Relaxed structures from a DFT study of SiH2CH3 adsorbed on Si-terminated NiSi2(111) precovered with 5.2 CH2CHCH2 per nm²

They can include metastable forms and reference structures, such as a clean host or a free molecule. Learned potentials proposed many of the starting structures, and made any amorphous part.

A slab (C19H35Ni36Si73), relaxed in rev-vdW-DF2 with the first 54 atoms held:
163
Lattice="11.5344 0 0 -5.7672 9.9891 0 0 0 30" pbc="T T F"
Si 0 2.22 6
Si 3.845 2.22 6
Si 7.69 2.22 6
Si -1.922 5.55 6
Si 1.922 5.55 6
Si 5.767 5.55 6
Si -3.845 8.879 6
Si 0 8.879 6
Si 3.845 8.879 6
Ni 1.922 1.11 6.785
Ni 5.767 1.11 6.785
Ni 9.612 1.11 6.785
Ni 0 4.44 6.785
Ni 3.845 4.44 6.785
Ni 7.69 4.44 6.785
Ni -1.922 7.769 6.785
Ni 1.922 7.769 6.785
Ni 5.767 7.769 6.785
Si 0 0 7.57
Si 3.845 0 7.57
Si 7.69 0 7.57
Si -1.922 3.33 7.57
Si 1.922 3.33 7.57
Si 5.767 3.33 7.57
Si -3.845 6.659 7.57
Si 0 6.659 7.57
Si 3.845 6.659 7.57
Si 1.922 1.11 9.139
Si 5.767 1.11 9.139
Si 9.612 1.11 9.139
Si 0 4.44 9.139
Si 3.845 4.44 9.139
Si 7.69 4.44 9.139
Si -1.922 7.769 9.139
Si 1.922 7.769 9.139
Si 5.767 7.769 9.139
Ni 0 0 9.924
Ni 3.845 0 9.924
Ni 7.69 0 9.924
Ni -1.922 3.33 9.924
Ni 1.922 3.33 9.924
Ni 5.767 3.33 9.924
Ni -3.845 6.659 9.924
Ni 0 6.659 9.924
Ni 3.845 6.659 9.924
Si 0 2.22 10.709
Si 3.845 2.22 10.709
Si 7.69 2.22 10.709
Si -1.922 5.55 10.709
Si 1.922 5.55 10.709
Si 5.767 5.55 10.709
Si -3.845 8.879 10.709
Si 0 8.879 10.709
Si 3.845 8.879 10.709
Si -1.897 3.304 12.284
Si 1.946 3.34 12.293
Si 5.781 3.312 12.283
Si -3.817 6.655 12.284
Si 0.023 6.657 12.293
Si 3.868 6.658 12.288
Si -5.725 9.971 12.296
Si -1.883 9.98 12.302
Si 1.959 9.951 12.295
Ni 0.03 2.208 13.019
Ni 3.863 2.223 13.041
Ni 7.705 2.183 13.026
Ni -1.908 5.526 13.01
Ni 5.791 5.54 13.02
Ni 1.948 5.58 13.046
Ni -3.794 8.859 13.049
Ni 0.044 8.861 13.051
Ni 3.892 8.859 13.059
Si 7.703 4.409 13.745
Si 1.949 1.093 13.789
Si 5.779 1.079 13.812
Si 9.643 1.098 13.795
Si 0.037 4.436 13.789
Si 3.851 4.452 13.783
Si -1.865 7.746 13.84
Si 5.817 7.748 13.822
Si 1.958 7.785 13.928
Si -1.909 5.472 15.383
Si 5.838 5.493 15.449
Si 0.041 2.204 15.472
Si 3.847 2.227 15.482
Si 7.696 2.159 15.455
Si 1.933 5.619 15.523
Si -3.716 8.827 15.508
Si 3.986 8.861 15.496
Si 0.082 8.824 15.582
Ni 1.947 1.071 16.03
Ni 9.661 1.107 16.042
Ni 0.033 4.429 16.032
Ni 7.711 4.356 15.985
Ni 3.875 4.461 16.014
Ni 5.741 1.097 16.051
Ni -1.806 7.663 16.101
Ni 5.905 7.7 16.08
Ni 2.075 7.855 16.242
Si -1.893 3.319 16.868
Si 1.938 3.326 16.851
Si 5.755 3.313 16.942
Si -3.742 6.55 16.913
Si 3.983 6.608 16.905
Si -5.695 9.95 16.904
Si -1.886 9.932 16.922
Si 7.736 0.111 16.956
Si -0.632 6.173 17.52
C 2 7.408 18.293
H 7.148 1.677 18.628
H 3.328 2.648 18.619
C 2.43 3.283 18.716
C -1.906 3.878 18.694
C -3.257 6.159 18.729
C 0.873 6.478 18.657
C 3.381 6.909 18.686
H 4.334 9.525 18.677
C 7.357 0.609 18.811
C -1.906 5.419 18.802
H 1.237 5.447 18.776
H 1.813 8.376 18.756
H -3.298 9.384 18.767
C -2.274 9.805 18.8
C 5.386 9.845 18.773
H 6.392 0.13 19.044
H 2.785 4.281 19.006
H -0.97 3.496 19.134
H 3.376 0.813 19.247
H -0.429 0.873 19.19
H 8.797 3.413 19.243
H 7.467 5.627 19.246
H -3.148 7.13 19.238
H 3.984 7.678 19.184
H -0.889 8.135 19.17
Si 5.742 3.652 19.345
H 3.375 6.025 19.338
H 6.227 7.883 19.283
H 5.253 5.057 19.536
H 1.276 1.655 19.6
C 1.522 2.71 19.735
H 0.476 6.757 19.654
C -1.435 8.935 19.674
C 6.087 8.896 19.678
H 7.166 3.677 19.775
H -1.468 5.665 19.79
C 8.299 0.504 19.956
H 9.111 1.238 19.967
H 5.312 1.509 20.571
C 4.977 2.55 20.673
H 3.885 2.576 20.749
C 1.032 3.358 20.8
C -5.04 9.162 20.926
H 1.263 4.409 20.992
H 1.639 8.892 21.036
C -1.354 9.027 21.007
C 2.437 9.635 20.981
H 0.607 0.163 21.374
H 0.377 2.859 21.517
H -4.561 8.397 21.539
H 5.391 2.933 21.62
H -0.751 8.324 21.587
H -1.888 9.798 21.567
H 3.163 9.647 21.796

A slab (C19H35Ni36Si73), relaxed in rev-vdW-DF2 with the first 54 atoms held:
163
Lattice="11.5344 0 0 -5.7672 9.9891 0 0 0 30" pbc="T T F"
Si 0 2.22 6
Si 3.845 2.22 6
Si 7.69 2.22 6
Si -1.922 5.55 6
Si 1.922 5.55 6
Si 5.767 5.55 6
Si -3.845 8.879 6
Si 0 8.879 6
Si 3.845 8.879 6
Ni 1.922 1.11 6.785
Ni 5.767 1.11 6.785
Ni 9.612 1.11 6.785
Ni 0 4.44 6.785
Ni 3.845 4.44 6.785
Ni 7.69 4.44 6.785
Ni -1.922 7.769 6.785
Ni 1.922 7.769 6.785
Ni 5.767 7.769 6.785
Si 0 0 7.57
Si 3.845 0 7.57
Si 7.69 0 7.57
Si -1.922 3.33 7.57
Si 1.922 3.33 7.57
Si 5.767 3.33 7.57
Si -3.845 6.659 7.57
Si 0 6.659 7.57
Si 3.845 6.659 7.57
Si 1.922 1.11 9.139
Si 5.767 1.11 9.139
Si 9.612 1.11 9.139
Si 0 4.44 9.139
Si 3.845 4.44 9.139
Si 7.69 4.44 9.139
Si -1.922 7.769 9.139
Si 1.922 7.769 9.139
Si 5.767 7.769 9.139
Ni 0 0 9.924
Ni 3.845 0 9.924
Ni 7.69 0 9.924
Ni -1.922 3.33 9.924
Ni 1.922 3.33 9.924
Ni 5.767 3.33 9.924
Ni -3.845 6.659 9.924
Ni 0 6.659 9.924
Ni 3.845 6.659 9.924
Si 0 2.22 10.709
Si 3.845 2.22 10.709
Si 7.69 2.22 10.709
Si -1.922 5.55 10.709
Si 1.922 5.55 10.709
Si 5.767 5.55 10.709
Si -3.845 8.879 10.709
Si 0 8.879 10.709
Si 3.845 8.879 10.709
Si -1.896 3.303 12.284
Si 1.95 3.338 12.293
Si 5.782 3.311 12.285
Si -3.817 6.655 12.284
Si 0.024 6.657 12.293
Si 3.869 6.658 12.288
Si -5.724 9.969 12.296
Si -1.882 9.98 12.303
Si 1.958 9.952 12.296
Ni 0.033 2.206 13.017
Ni 3.867 2.221 13.046
Ni 7.705 2.183 13.027
Ni -1.907 5.526 13.008
Ni 5.791 5.541 13.02
Ni 1.95 5.578 13.044
Ni -3.794 8.858 13.049
Ni 0.043 8.862 13.051
Ni 3.891 8.858 13.057
Si 7.702 4.409 13.743
Si 1.951 1.091 13.793
Si 5.783 1.076 13.825
Si 9.644 1.097 13.79
Si 0.039 4.434 13.783
Si 3.853 4.451 13.786
Si -1.865 7.747 13.838
Si 5.815 7.749 13.824
Si 1.957 7.784 13.925
Si -1.908 5.47 15.377
Si 0.051 2.195 15.467
Si 3.86 2.222 15.49
Si 7.702 2.159 15.462
Si 5.837 5.496 15.451
Si 1.935 5.613 15.519
Si -3.717 8.824 15.509
Si 3.979 8.863 15.497
Si 0.082 8.824 15.587
Ni 1.957 1.064 16.035
Ni 9.667 1.109 16.033
Ni 0.035 4.418 16.024
Ni 7.71 4.359 15.982
Ni 3.881 4.457 16.017
Ni 5.757 1.093 16.07
Ni -1.808 7.661 16.097
Ni 5.898 7.706 16.082
Ni 2.07 7.848 16.235
Si 1.945 3.321 16.847
Si -1.888 3.318 16.857
Si -3.75 6.555 16.906
Si 3.979 6.607 16.906
Si -1.884 9.931 16.93
Si -5.697 9.957 16.912
Si 7.755 0.106 16.977
Si 5.766 3.307 16.952
Si -0.652 6.158 17.513
C 1.96 7.378 18.27
H 3.327 2.616 18.61
C 0.868 6.412 18.633
C 2.438 3.263 18.713
C -1.936 3.878 18.681
H 1.25 5.385 18.701
C -3.27 6.172 18.723
C 3.353 6.926 18.68
H 1.707 8.339 18.714
H 4.302 9.54 18.659
C 7.428 0.598 18.849
H 7.431 1.698 18.764
C -1.927 5.417 18.794
H -3.234 9.329 18.814
C -2.222 9.778 18.816
C 5.348 9.873 18.776
H 6.371 0.296 18.97
H 2.805 4.253 19.016
H -1.02 3.481 19.148
H -0.757 8.162 19.088
H -0.502 0.898 19.192
H 8.746 3.42 19.197
H 7.449 5.654 19.245
H -3.145 7.145 19.225
H 3.947 7.718 19.151
H 3.415 0.778 19.278
Si 5.726 3.665 19.349
H 6.192 7.915 19.298
H 3.366 6.058 19.354
H 5.197 5.055 19.53
H 1.259 1.638 19.563
H 0.491 6.649 19.649
C -1.31 8.929 19.636
C 1.516 2.688 19.716
C 6.056 8.933 19.685
H 7.144 3.744 19.792
H -1.484 5.66 19.78
C 8.177 0.19 20.076
H 2.477 9.107 20.292
H 5.379 1.527 20.608
H 3.896 2.523 20.738
C 4.99 2.55 20.683
C 1.019 3.33 20.782
H 8.658 2.115 20.856
C -5.042 9.213 20.92
C 8.699 1.03 20.977
H 1.259 4.376 20.988
C -1.149 9.004 20.962
H 0.615 0.218 21.36
H 0.348 2.83 21.483
H -0.474 8.325 21.488
H -4.548 8.454 21.529
H 5.364 2.972 21.631
H -1.68 9.741 21.569
H 9.19 0.649 21.875

A slab (C19H35Ni36Si73), relaxed in rev-vdW-DF2 with the first 54 atoms held:
163
Lattice="11.5344 0 0 -5.7672 9.9891 0 0 0 30" pbc="T T F"
Si 0 2.22 6
Si 3.845 2.22 6
Si 7.69 2.22 6
Si -1.922 5.55 6
Si 1.922 5.55 6
Si 5.767 5.55 6
Si -3.845 8.879 6
Si 0 8.879 6
Si 3.845 8.879 6
Ni 1.922 1.11 6.785
Ni 5.767 1.11 6.785
Ni 9.612 1.11 6.785
Ni 0 4.44 6.785
Ni 3.845 4.44 6.785
Ni 7.69 4.44 6.785
Ni -1.922 7.769 6.785
Ni 1.922 7.769 6.785
Ni 5.767 7.769 6.785
Si 0 0 7.57
Si 3.845 0 7.57
Si 7.69 0 7.57
Si -1.922 3.33 7.57
Si 1.922 3.33 7.57
Si 5.767 3.33 7.57
Si -3.845 6.659 7.57
Si 0 6.659 7.57
Si 3.845 6.659 7.57
Si 1.922 1.11 9.139
Si 5.767 1.11 9.139
Si 9.612 1.11 9.139
Si 0 4.44 9.139
Si 3.845 4.44 9.139
Si 7.69 4.44 9.139
Si -1.922 7.769 9.139
Si 1.922 7.769 9.139
Si 5.767 7.769 9.139
Ni 0 0 9.924
Ni 3.845 0 9.924
Ni 7.69 0 9.924
Ni -1.922 3.33 9.924
Ni 1.922 3.33 9.924
Ni 5.767 3.33 9.924
Ni -3.845 6.659 9.924
Ni 0 6.659 9.924
Ni 3.845 6.659 9.924
Si 0 2.22 10.709
Si 3.845 2.22 10.709
Si 7.69 2.22 10.709
Si -1.922 5.55 10.709
Si 1.922 5.55 10.709
Si 5.767 5.55 10.709
Si -3.845 8.879 10.709
Si 0 8.879 10.709
Si 3.845 8.879 10.709
Si 0.012 -0.001 12.291
Si 3.867 0.009 12.283
Si -1.894 3.298 12.293
Si 1.954 3.33 12.297
Si 5.818 3.315 12.295
Si -3.826 6.645 12.287
Si 0.031 6.632 12.289
Si 3.884 6.64 12.301
Si 1.954 9.963 12.288
Ni 0.03 2.213 13.047
Ni 3.887 2.23 13.025
Ni 7.743 2.174 13.048
Ni -1.905 5.511 13.03
Ni -3.831 8.883 13.022
Ni 0.014 8.859 13.002
Ni 3.873 8.865 13.033
Ni 1.956 5.545 13.057
Ni 5.818 5.527 13.056
Si -1.914 7.743 13.715
Si 1.966 1.112 13.792
Si 5.802 1.097 13.804
Si 0.031 4.428 13.816
Si 3.883 4.436 13.823
Si 7.717 4.372 13.837
Si 1.955 7.775 13.827
Si 5.779 7.759 13.793
Si 9.66 1.078 13.895
Si -0.03 8.831 15.363
Si 7.761 2.079 15.529
Si 0.09 2.238 15.495
Si 3.92 2.256 15.481
Si -1.902 5.495 15.468
Si 5.854 5.509 15.522
Si 1.99 5.589 15.524
Si -3.821 8.88 15.452
Si 3.867 8.883 15.539
Ni -1.944 7.703 15.944
Ni 2.028 1.126 16.035
Ni 5.811 7.746 16.025
Ni 5.769 1.036 16.052
Ni 7.747 4.322 16.086
Ni 0.056 4.462 16.073
Ni 3.911 4.471 16.076
Ni 1.916 7.83 16.086
Ni 9.781 1.074 16.188
Si -1.853 3.332 16.917
Si 1.988 3.358 16.92
Si -3.808 6.599 16.894
Si -0.002 6.673 16.853
Si 3.864 6.728 16.928
Si -1.89 9.91 16.852
Si -5.583 9.966 16.94
Si 5.786 3.244 16.994
Si 1.16 9.554 17.524
C 9.37 1.089 18.221
H 7.349 1.71 18.531
C 7.945 0.785 18.581
C 9.833 2.479 18.632
H 9.977 0.3 18.668
H 6.648 5.562 18.707
C -0.098 7.22 18.676
H -4.236 9.065 18.702
C -1.537 9.363 18.655
C 1.984 3.175 18.838
C 7.422 6.346 18.794
C 3.758 6.607 18.846
C -0.126 8.754 18.779
C -5.239 9.504 18.803
H -0.63 2.489 18.873
H 5.584 8.671 18.939
H 1.552 2.17 18.981
H 3.041 5.773 18.957
H -2.301 8.652 19.009
H 3.033 3.094 19.165
H 4.723 6.233 19.21
H -0.965 6.767 19.173
H 0.801 6.817 19.166
H 6.926 7.221 19.23
H 4.144 0.278 19.271
H 0.237 4.431 19.33
H -2.426 5.035 19.345
Si 5.824 3.303 19.431
H 2.372 8.227 19.38
H 9.272 2.917 19.475
H 7.899 0.445 19.636
C 1.238 4.153 19.681
C -3.041 5.868 19.702
C 3.295 7.735 19.693
H 7.234 3.592 19.829
H 5.03 4.496 19.848
H 0.262 9.018 19.784
C 0.488 0.343 20.045
H -0.447 0.858 20.279
H 5.765 1.007 20.53
H 4.162 1.802 20.625
C 5.247 1.967 20.641
C 1.688 4.681 20.825
C 3.884 8.143 20.823
H -3.333 9.892 20.79
C 1.481 0.414 20.942
C -2.812 6.37 20.922
H 2.685 4.452 21.212
H 4.805 7.685 21.193
H -3.406 7.199 21.319
H 1.081 5.378 21.407
H 3.467 8.957 21.42
H 5.504 2.375 21.633
H -2.022 5.972 21.562
H 1.37 0.997 21.858

A slab (C18H30Ni36Si72), relaxed in rev-vdW-DF2 with the first 54 atoms held:
156
Lattice="11.5344 0 0 -5.7672 9.9891 0 0 0 30" pbc="T T F"
Si 0 2.22 6
Si 3.845 2.22 6
Si 7.69 2.22 6
Si -1.922 5.55 6
Si 1.922 5.55 6
Si 5.767 5.55 6
Si -3.845 8.879 6
Si 0 8.879 6
Si 3.845 8.879 6
Ni 1.922 1.11 6.785
Ni 5.767 1.11 6.785
Ni 9.612 1.11 6.785
Ni 0 4.44 6.785
Ni 3.845 4.44 6.785
Ni 7.69 4.44 6.785
Ni -1.922 7.769 6.785
Ni 1.922 7.769 6.785
Ni 5.767 7.769 6.785
Si 0 0 7.57
Si 3.845 0 7.57
Si 7.69 0 7.57
Si -1.922 3.33 7.57
Si 1.922 3.33 7.57
Si 5.767 3.33 7.57
Si -3.845 6.659 7.57
Si 0 6.659 7.57
Si 3.845 6.659 7.57
Si 1.922 1.11 9.139
Si 5.767 1.11 9.139
Si 9.612 1.11 9.139
Si 0 4.44 9.139
Si 3.845 4.44 9.139
Si 7.69 4.44 9.139
Si -1.922 7.769 9.139
Si 1.922 7.769 9.139
Si 5.767 7.769 9.139
Ni 0 0 9.924
Ni 3.845 0 9.924
Ni 7.69 0 9.924
Ni -1.922 3.33 9.924
Ni 1.922 3.33 9.924
Ni 5.767 3.33 9.924
Ni -3.845 6.659 9.924
Ni 0 6.659 9.924
Ni 3.845 6.659 9.924
Si 0 2.22 10.709
Si 3.845 2.22 10.709
Si 7.69 2.22 10.709
Si -1.922 5.55 10.709
Si 1.922 5.55 10.709
Si 5.767 5.55 10.709
Si -3.845 8.879 10.709
Si 0 8.879 10.709
Si 3.845 8.879 10.709
Si -1.889 3.301 12.284
Si 1.944 3.341 12.295
Si 5.78 3.311 12.273
Si -3.814 6.656 12.286
Si 0.025 6.653 12.299
Si 3.863 6.655 12.287
Si 1.954 9.946 12.292
Si -5.726 9.97 12.303
Si -1.89 9.98 12.303
Ni 0.036 2.205 13.031
Ni 3.863 2.226 13.032
Ni 7.708 2.18 13.01
Ni -1.9 5.523 13.018
Ni 5.789 5.538 13.005
Ni 1.945 5.575 13.062
Ni -3.799 8.86 13.062
Ni 0.034 8.858 13.057
Ni 3.885 8.856 13.06
Si 7.706 4.409 13.731
Si 1.96 1.097 13.813
Si 5.778 1.078 13.801
Si 9.642 1.097 13.798
Si 0.043 4.43 13.833
Si 3.849 4.452 13.807
Si 5.808 7.741 13.823
Si -1.869 7.741 13.866
Si 1.949 7.78 13.938
Si 7.706 2.152 15.412
Si -1.888 5.467 15.396
Si 5.843 5.499 15.406
Si 0.06 2.197 15.502
Si 3.855 2.23 15.464
Si -3.727 8.833 15.534
Si 3.967 8.852 15.508
Si 1.931 5.608 15.559
Si 0.066 8.807 15.593
Ni 5.749 1.089 16.035
Ni 9.669 1.098 16.043
Ni 7.728 4.352 15.964
Ni 3.89 4.463 16.045
Ni 1.972 1.073 16.06
Ni 0.039 4.41 16.093
Ni -1.835 7.649 16.14
Ni 5.888 7.7 16.08
Ni 2.052 7.851 16.255
Si -1.904 3.297 16.883
Si 1.979 3.313 16.934
Si 5.79 3.321 16.856
Si -3.773 6.537 16.904
Si 3.974 6.611 16.919
Si -5.691 9.947 16.903
Si -1.855 9.912 16.945
Si 7.727 0.136 16.965
Si -0.705 6.138 17.584
C 1.94 7.402 18.313
H 7.061 1.702 18.661
C -2.056 3.819 18.72
C -3.412 6.024 18.722
C 0.775 6.531 18.727
C 3.335 6.915 18.692
H 1.785 8.389 18.745
H 4.373 9.601 18.726
C 7.339 0.643 18.822
H 3.465 2.858 18.778
C 2.471 3.338 18.817
C -2.026 5.356 18.835
C 5.443 9.868 18.782
C 3.67 0.008 18.86
H -3.199 9.931 18.919
H 1.107 5.515 18.988
H 6.411 0.11 19.079
H 2.655 4.386 19.084
H 7.312 5.364 19.082
H -0.295 0.896 19.2
H 3.956 1.017 19.194
H -1.187 3.388 19.247
H 8.562 3.399 19.169
H 3.919 7.71 19.175
H 6.182 7.86 19.239
H -3.441 6.94 19.333
H 3.366 6.038 19.355
H -1.689 7.931 19.473
H 0.33 6.951 19.65
C 6.128 8.875 19.649
H 1.544 1.585 19.734
C 1.599 2.672 19.813
H -1.62 5.6 19.837
C -1.539 8.97 19.775
C 8.334 0.552 19.925
H 9.119 1.314 19.913
C 0.914 3.276 20.793
H 0.945 4.359 20.941
C -4.916 9.102 20.873
C -0.938 9.222 20.943
C 2.564 9.657 20.932
H 1.807 8.873 21.012
H 0.821 0.103 21.336
H 5 0.254 21.295
H 0.304 2.703 21.494
H -4.451 8.305 21.455
H -0.597 8.414 21.593
H 3.332 9.684 21.706
